Computed values

Formula & Functional & Remark & Formation energy from the elements [eV atom⁻¹] & expt. \\
\hline
beta-germanium nitride & DFT (r2SCAN) & doubtful & -0.20 & Ge3N4 (phase not stated): formation enthalpy = -0.0917 eV/atom (298 K) \\